antiparallel MgCl2/HfS2 heterobilayer with AbC BaC stacking (MgCl2 on top), stacking notation starts at the bottom, capitals mark anions, common in-plane lattice imposed on the layers | r2SCAN+rVV10 (remark: not checked against measurements) | energy measured from that of the AbC AcB stacking sequence 6.20 meV per unit cell | vertical separation between the closest atomic planes of neighboring layers 3.158 Å | electrostatic potential step Δφ across the slab (vacuum above minus below) 70.0 mV | interlayer shear mode (SM) frequency for rigid layers 15.9 cm-1 | ω_LBM (rigid layers) 37.1 cm-1 | electron transfer from the bottom layer to the top layer -1.66 ×10¹² cm⁻²